hydroxylated (0001) surface of wurtzite-type ZnO, bearing 5.6 bridging OH groups per square nanometre, reaction O-ZnEt* + H2O2 → O-Zn(OEt)* + H2O (oxidant's insertion; following O-H* + ZnEt2 → O-ZnEt* + C2H6; the grafted Zn is bonded to one O and one OH of the surface), A = 1.08 nm² per surface cell
functional: HSE06-D3(BJ)//r2SCAN+rVV10
remark: not checked against measurements; other bonds change too; the polar slab has an unscreened field
reaction energy from separated reactants to separated products: -3.82 eV
reaction energy to the adsorbed product state, referenced to the separated reactants, before desorption: -5.07 eV
ΔE_des of the gaseous product: 1.25 eV

reaction Co(tmeda)(C2H4)* → Co(tmeda)* + C2H4* on Co(0001), tmeda: tetramethylethylenediamine
functional: RPBE//rev-vdW-DF2
remark: this method puts whole depositions too far uphill
reaction energy at infinite separation of the adsorbed species: -0.72 eV

dissociation of adsorbed H2 into 2 H adatoms on the Al-terminated NiAl(100) surface
functional: r2SCAN+rVV10//rev-vdW-DF2
remark: not checked against measurements
reaction energy at infinite separation of the adsorbed species: -1.13 eV

the reaction Mo(NH)(PF3)4* → Mo(PF3)4* + NH* on Mo/N-terminated β-Mo2N(001)
functional: optB88-vdW//rev-vdW-DF2
remark: this method puts whole depositions too far uphill; a bond is so stretched that an adsorbate may be little more than its pieces
reaction energy at infinite separation of the adsorbed species: -0.29 eV

the reaction CH3CH2I* → C2H5* + I* on Mo(110) precovered with 4.5 N(CH3)2 per nm², 1.12 nm² cell
functional: r2SCAN+rVV10//rev-vdW-DF2
remark: not checked against measurements; the program warned about an electronic state; the layer rearranges into a higher form than its reference, and a lower one may exist
reaction energy at infinite separation of the adsorbed species: -1.90 eV

the reaction TiCp2* + H* → Ti(Cp)* + CpH* on Si-terminated TiSi(210) (axes b < c < a)
functional: r2SCAN+rVV10//rev-vdW-DF2
remark: this method puts whole depositions too far uphill; the surface itself rearranges
reaction energy at infinite separation of the adsorbed species: 0.47 eV

reaction Al(N(CH3)2)2(CH3O)* → Al(N(CH3)2)2* + CH3O* on Al-terminated D023-ZrAl3(110)
functional: rev-vdW-DF2
remark: this method puts whole depositions too far uphill
reaction energy at infinite separation of the adsorbed species: 0.12 eV

CH3NCH* → CH2NCH* + H* on η2-CuAl(001) (Al/Cu-terminated, axis convention b < c < a)
functional: optB88-vdW//rev-vdW-DF2
remark: not checked against measurements
reaction energy at infinite separation of the adsorbed species: 0.30 eV

amorphous hydrogenated silicon carbide (a-SiC:H) containing 42 at.% hydrogen (Si40C44H60 model), reaction Si-H + CH3OH → Si-OCH3 + H2 of one molecule with one Si-H bond, 1.48 Å bond taken as typical, attacked Si (1 H, 1 C, 2 Si), leaving H (1 Si)
functional: rev-vdW-DF2 on r2SCAN+rVV10 geometries
remark: the same calculation in r2SCAN+rVV10 missed its lab check on reaction energies; the glass is a bond-switching model
E(reacted glass) + E(gas-phase by-product) − E(pristine glass) − E(gas-phase reactant): 0.32 eV

MgSiO3 (amorphous), reaction Si-O + H2 → Si-H + H-O of one molecule with one Si-O bond, for cleavage of one typical Si–O bond of length 1.63 Å, Si center bound to 4 O, departing O bound to 1 Si and 2 Mg, angles at O of 117° and 125° to the bond
functional: PBE0-D3(BJ) on r2SCAN+rVV10 geometries
remark: the same calculation in r2SCAN+rVV10 missed its lab check on reaction energies; a learned potential made the glass; other bonds change too; the search is unsure in glasses with a metal
ΔE_rxn (vs. free molecule + empty glass, negative = favourable): 1.72 eV

Si44O66 model of amorphous SiOₓ with x = 1.5, reaction Si-O + NH3 → Si-NH2 + H-O of one molecule with one Si-O bond, for one representative 1.63 Å Si–O bond, attacked Si coordinated by 4 O, leaving O by 2 Si, Si–O–Si angle 156°
functional: r2SCAN+rVV10
remark: this method missed its lab check on reaction energies; the glass is a bond-switching model
ΔE_rxn (vs. free molecule + empty glass, negative = favourable): 0.97 eV

reaction CuCl* + H* → Cu* + HCl* on Al-terminated θ-CuAl2(001) precovered with 19.2 H per nm², in-plane cell area 1.46 nm²
functional: optB88-vdW//rev-vdW-DF2
remark: this method puts whole depositions too far uphill
reaction energy at infinite separation of the adsorbed species: 1.46 eV

reaction Si3H8* → SiH3SiH2SiH2* + H* on Ni/Si-terminated NiSi(111) precovered with 1.9 (EtCp) per nm², in-plane cell area 1.54 nm²
functional: rev-vdW-DF2
remark: not checked against measurements
reaction energy at infinite separation of the adsorbed species: -1.18 eV

SrTiO3 (amorphous), reaction Sr-O + H2 → Sr-H + H-O of one molecule with one Sr-O bond, averaged over 3 representative bonds
functional: r2SCAN+rVV10
remark: this method missed its lab check on reaction energies; a learned potential made the glass; the search is unsure in glasses with a metal; reducing the cations instead may be far more favourable; many such bonds gave no path; at some sites the attacked bond doesn't fully break
ΔE_rxn (vs. free molecule + empty glass, negative = favourable): 1.20 eV

Nb2O5 (amorphous), reaction Nb-O + NH3 → Nb-NH2 + H-O of one molecule with one Nb-O bond, one site picked for a low-lying product, d(Nb–O) = 1.86 Å, ∠Nb–O–Nb = 110°, attacked Nb bound to 5 O, leaving O to 2 Nb
functional: r2SCAN on r2SCAN+rVV10 geometries
remark: the same calculation in r2SCAN+rVV10 missed its lab check on reaction energies; a learned potential made the glass; other bonds change too; the search is unsure in glasses with a metal; the attacked bond doesn't fully break; counted from a lower form of the glass
ΔE_rxn (vs. free molecule + empty glass, negative = favourable): -0.72 eV

reaction CH3OH* → CH2OH* + H* on Ru(10-15) precovered with 2.2 TMM per nm², 1.35 nm² cell, tmm: trimethylenemethane
functional: rev-vdW-DF2
remark: not checked against measurements; the layer rearranges into a lower form than its reference; the layer has a lower arrangement that the search missed; the search may have missed a lower arrangement of the layer
reaction energy at infinite separation of the adsorbed species: -0.28 eV

reaction Zr(CH3O)(MeCp)2(CH3)* → Zr(cyclo[C(CH2)CHCHCHCH])(CH3O)(MeCp)(CH3)* + H* on Si-terminated ZrSi2(021) (axes c < a < b)
functional: rev-vdW-DF2
remark: this method puts whole depositions too far uphill
reaction energy at infinite separation of the adsorbed species: -0.06 eV

N2O* → N2* + O* step on an Rh(111) slab with 2.5 Me-amd per nm² already adsorbed, 1.57 nm² cell, Me-amd: N,N'-dimethylacetamidinate
functional: RPBE//rev-vdW-DF2
remark: not checked against measurements
reaction energy at infinite separation of the adsorbed species: -2.43 eV

amorphous ZnSnO3, reaction Zn-O + H2 → Zn-H + H-O of one molecule with one Zn-O bond, mean over 3 typical bonds
functional: r2SCAN on r2SCAN+rVV10 geometries
remark: the same calculation in r2SCAN+rVV10 missed its lab check on reaction energies; a learned potential made the glass; the search is unsure in glasses with a metal; reducing the cations instead may be far more favourable; at some sites the attacked bond doesn't fully break; at some sites the energy may include a settling of the glass
ΔE_rxn (vs. free molecule + empty glass, negative = favourable): 1.37 eV

surface step SiI2OH* → SiI2* + OH* on molybdenum/silicon-terminated tetragonal MoSi2(110)
functional: r2SCAN+rVV10//rev-vdW-DF2
remark: not checked against measurements
reaction energy at infinite separation of the adsorbed species: 0.64 eV

InGaZnO4 (amorphous), reaction Zn-O + HCl → Zn-Cl + H-O of one molecule with one Zn-O bond, one site picked for a low TS, d(Zn–O) = 2.05 Å, CN(attacked Zn) = 4 O, CN(leaving O) = 2 Ga + 2 Zn, angles to the bond at O = 99°, 113°, 126°
functional: PBE0-D3(BJ) on r2SCAN+rVV10 geometries
remark: the same calculation in r2SCAN+rVV10 missed its lab check on reaction energies; a learned potential made the glass; other bonds change too; the search is unsure in glasses with a metal; the molecule falls apart with no barrier
ΔE_rxn (vs. free molecule + empty glass, negative = favourable): -0.35 eV

TiSi2(111) surface reaction SiH2I2* → SiHI2* + H* (C54 structure, Si-terminated slab, 5.9 at./nm² of preadsorbed I), in-plane cell area 1.36 nm²
functional: optB88-vdW//rev-vdW-DF2
remark: not checked against measurements; the surface itself rearranges; the layer rearranges into a higher form than its reference, and a lower one may exist; the layer has a lower arrangement that the search missed
reaction energy at infinite separation of the adsorbed species: 0.13 eV

reaction SiH3Cl* → SiH3* + Cl* on Si-terminated IrSi(011) (axes b < a < c) precovered with 8.9 Cl per nm², in-plane cell area 1.57 nm²
functional: r2SCAN+rVV10//rev-vdW-DF2
remark: not checked against measurements
reaction energy at infinite separation of the adsorbed species: -0.72 eV

the reaction CH3CH2CH3* → CH3CH2CH2* + H* on Co/Si-terminated CoSi2(110)
functional: optB88-vdW//rev-vdW-DF2
remark: not checked against measurements
reaction energy at infinite separation of the adsorbed species: 0.10 eV